DFT results

orthorhombic Ni2V3Nb [Fmm2, orthorhombic] by PET-OMat-S (machine-learned potential) -> shear modulus (Hill average) 61.79 GPa, Young's modulus (Hill average) 166.7 GPa, Poisson's ratio (Hill average) 0.349, longitudinal speed of sound in a polycrystal 6.019 km/s, transverse speed of sound in a polycrystal 2.897 km/s, elastic Debye temperature 405.7 K
cubic Cs3TeF [Pm-3m, cubic] by DSH -> calculated smallest direct gap 3.836 eV
orthorhombic GaInO3 [Pcca, orthorhombic] by r2SCAN (remark: without LO-TO splitting) -> highest zone-center phonon 822 cm-1
monoclinic Hg2SnTl2Te4 [C2/m, monoclinic] by HSE06 -> calculated band gap 0.63 eV
SrHfPdAs2 [I-4m2] by PET-OMat-S (machine-learned potential) (remark: without LO-TO splitting) -> highest zone-center phonon 206 cm-1
monoclinic LiNaH4O2BrI [Pm, monoclinic], at 2 GPa by LDA (remark: without LO-TO splitting) -> highest zone-center phonon 3301 cm-1
monoclinic Ca2P2O7 [C2/m, monoclinic] by HSE06 (remark: without LO-TO splitting) -> highest zone-center phonon 1121 cm-1
orthorhombic PbPtSeTe [Pmn2_1, orthorhombic] by rVV10 -> lowest optical phonon at the zone centre (negative if imaginary) 29.38 cm⁻¹